Computed values

Task: estimate the rev-vdW-DF2 result for MoO2(acac)2 adsorbed on Mo(110) precovered with 9.1 H per nm² (1.75 nm² cell, acac: acetylacetonate).
Answer: minimum Mo(ads)-Mo(surf) bond distance 2.76 Å, shortest interfacial C–Mo bond, adsorbate C to surface Mo 2.35 Å, shortest interfacial O–Mo bond, adsorbate O to surface Mo 2.02 Å, maximum C–C bond distance in the adsorbate 1.53 Å, longest Mo-O bond length in the adsorbate 2.22 Å and longest C-O bond length in the adsorbate 1.40 Å